RbCsZn2AsP [C2/m] by HSE06 hybrid DFT => ΔHf -0.5 eV/atom
Ag2 Hg1 S3 Se1 Sn1 [Cm, No. 8] by AM05 => ΔHf -0.2 eV/atom
Br6 Cs2 Mn1 Sr1 [Fm3̄m, No. 225] by DFT-LDA (remark: doubtful: it includes the strain energy of another functional's geometry) => ΔHf -1.8 eV/atom
Pd1 Si2 Ti2 [Immm, No. 71] by HSE06 hybrid DFT => ΔHf -0.8 eV/atom
In1 Mg1 Zn1 [P6̄2m, No. 189] by WC => ΔHf 0.0 eV/atom
Ba1 Ga2 Po4 [I422, No. 97] by DFT (PBEsol) => ΔHf -0.5 eV/atom
Ge1 Si1 Sn2 [P3m1, No. 156] by r2SCAN meta-GGA => ΔHf 0.1 eV/atom
Be2 Li3 Na1 Te4 [Cm, No. 8] by HSE06 hybrid DFT => ΔHf -0.8 eV/atom
Fe2CoSn [F-43m] by BEEF-vdW => ΔHf 0.0 eV/atom
LaYAgCu [P4mm] by DFT (PBEsol) => ΔHf -0.2 eV/atom
Cs1 Te2 Y1 [P6₃/mmc, No. 194] by r2SCAN meta-GGA => ΔHf -1.7 eV/atom
As2 Ti1 Zr1 [P6₃mc, No. 186] by r²SCAN+D3(BJ) => ΔHf -1.2 eV/atom